DFT results

According to r2SCAN, MnZn6 (space group Fm-3m) has a mean Bader basin volume (Mn) of 12.7 Å³ and a mean Bader basin volume (Zn) of 15.4 Å³.
At the r2SCAN level, AgGa₈Al₂ (space group No. 123) shows a mean Bader basin volume (Ag) of 21.2 Å³, a mean Bader basin volume (Ga) of 18.3 Å³ and a mean Bader basin volume (Al) of 13.8 Å³.